Computed values

reduced-density amorphous InGaZnO₄ (ρ = 5.24 g cm⁻³), Zn atom (bonded to 4 O; 3.26 Å from the defect) at an O vacancy (charge 0; the missing O was bonded to 2 In and 1 Zn; nearest metals In at 1.6 Å, In at 1.7 Å, Zn at 2.2 Å, Ga at 3.2 Å and Zn at 3.3 Å) | r²SCAN (remark: such values missed their lab check; a learned potential made the glass) | C_Q (e²qQ/h) of ⁶⁷Zn: 27.0 MHz | EFG asymmetry parameter η: 0.58